HfO2 (polar orthorhombic Pca2₁) doped with Al on 6.25% of the cation sublattice and charge-balanced by vacancies on 1.56% of O sites, clamped to the polar phase's (001) plane at 0% biaxial strain, in its own lowest orientation, one quasi-random Hf30Al2O63 cell by DFT-PBEsol (remark: not checked against measurements) => min(apc, bpc, cpc) 4.998 Å, pseudocubic lattice parameter bpc, with apc ≤ bpc ≤ cpc 5.032 Å, longest pseudocubic lattice constant 5.219 Å
Ce-substituted ZrO2 (monoclinic, P21/c) with a Ce cation fraction of 6.25%, clamped to the polar phase's (001) plane at 0% biaxial strain, in its own lowest orientation, one quasi-random Zr30Ce2O64 cell by DFT (LDA) (remark: not checked against measurements) => min(apc, bpc, cpc) 5.043 Å, pseudocubic lattice parameter bpc, with apc ≤ bpc ≤ cpc 5.229 Å, longest pseudocubic lattice constant 5.256 Å
monoclinic (P21/c) Hf0.5Zr0.5O2 with La on 3.12% and Sc on 3.12% of cation sites and compensating vacancies on 1.56% of O sites, stress-free, one quasi-random Hf15Zr15LaScO63 cell by DFT-PBEsol (remark: not checked against measurements) => min(apc, bpc, cpc) 5.125 Å, pseudocubic lattice parameter bpc, with apc ≤ bpc ≤ cpc 5.204 Å, longest pseudocubic lattice constant 5.294 Å
polar orthorhombic (Pca21) ZrO2 with Ca on 3.12% of the cation sites and compensating vacancies on 1.56% of the O sites, clamped to the polar phase's (001) plane at -1% biaxial strain, in its own lowest orientation, one quasi-random Zr31CaO63 cell by DFT (LDA) (remark: not checked against measurements) => min(apc, bpc, cpc) 4.970 Å, pseudocubic lattice parameter bpc, with apc ≤ bpc ≤ cpc 5.087 Å, longest pseudocubic lattice constant 5.162 Å
cerium-doped Hf0.5Zr0.5O2, antipolar orthorhombic phase (Pbca), dopant concentration 18.8% of cation sites, stress-free, one quasi-random Hf13Zr13Ce6O64 cell by r2SCAN+rVV10 => min(apc, bpc, cpc) 5.109 Å, pseudocubic lattice parameter bpc, with apc ≤ bpc ≤ cpc 5.146 Å, longest pseudocubic lattice constant 5.291 Å
monoclinic (P21/c) ZrO2 with Sc on 12.5% of the cation sites and compensating vacancies on 3.12% of the O sites, stress-free, one quasi-random Zr28Sc4O62 cell by DFT-PBEsol (remark: not checked against measurements) => min(apc, bpc, cpc) 5.144 Å, pseudocubic lattice parameter bpc, with apc ≤ bpc ≤ cpc 5.185 Å, longest pseudocubic lattice constant 5.292 Å
monoclinic (P21/c) HfO2 with Sc on 6.25% of the cation sites and compensating vacancies on 1.56% of the O sites, clamped to the polar phase's (001) plane at -2% biaxial strain, in its own lowest orientation, one quasi-random Hf30Sc2O63 cell by DFT-r2SCAN (remark: not checked against measurements) => min(apc, bpc, cpc) 4.929 Å, pseudocubic lattice parameter bpc, with apc ≤ bpc ≤ cpc 5.135 Å, longest pseudocubic lattice constant 5.363 Å
tetragonal P42/nmc Hf0.5Zr0.5O2 with Sc substituting 6.25% of the cation sites and charge-compensating vacancies on 1.56% of the O sites, clamped to the polar phase's (111) plane at -2% biaxial strain, in its own lowest orientation, one quasi-random Hf15Zr15Sc2O63 cell by r2SCAN+rVV10 (remark: not checked against measurements; the tetragonal cell is distorted, and is tetragonal only on average) => min(apc, bpc, cpc) 5.069 Å, pseudocubic lattice parameter bpc, with apc ≤ bpc ≤ cpc 5.071 Å, longest pseudocubic lattice constant 5.196 Å
monoclinic (P21/c) Hf0.5Zr0.5O2 with Y on 12.5% and Ce on 6.25% of cation sites and compensating vacancies on 3.12% of O sites, stress-free, one quasi-random Hf13Zr13Y4Ce2O62 cell by r2SCAN+rVV10 (remark: the monoclinic phase is strongly distorted) => min(apc, bpc, cpc) 5.194 Å, pseudocubic lattice parameter bpc, with apc ≤ bpc ≤ cpc 5.199 Å, longest pseudocubic lattice constant 5.344 Å
ZrO2 with the monoclinic P21/c structure, N incorporated on 3.12% of anion sites, O-site vacancies (1.56%) providing charge compensation, clamped to the polar phase's (001) plane at +2% biaxial strain, in its own lowest orientation, Zr32O61N2 cell by DFT (LDA) (remark: not checked against measurements) => min(apc, bpc, cpc) 5.116 Å, pseudocubic lattice parameter bpc, with apc ≤ bpc ≤ cpc 5.120 Å, longest pseudocubic lattice constant 5.312 Å
t-phase ZrO2 (space group P42/nmc) with 3.12 cation% Gd and 3.12 cation% Ta, stress-free, one quasi-random Zr30GdTaO64 cell by DFT-PBEsol (remark: not checked against measurements) => min(apc, bpc, cpc) 5.074 Å, pseudocubic lattice parameter bpc, with apc ≤ bpc ≤ cpc 5.079 Å, longest pseudocubic lattice constant 5.187 Å
polar orthorhombic HfO2 (space group 29) with a cation-site Ce fraction of 6.25%, clamped to the polar phase's (111) plane at +1% biaxial strain, in its own lowest orientation, one quasi-random Hf30Ce2O64 cell by DFT-PBEsol (remark: not checked against measurements) => min(apc, bpc, cpc) 5.070 Å, pseudocubic lattice parameter bpc, with apc ≤ bpc ≤ cpc 5.089 Å, longest pseudocubic lattice constant 5.268 Å